We ran rev-vdW-DF2 on CCF<sub>2</sub> adsorbed on the Ir (111) facet and found that its shortest bond from adsorbate C to surface Ir is 2.00 Å, its C-C bond length within the adsorbate is 1.44 Å and its C-F bond length within the adsorbate is 1.35 Å.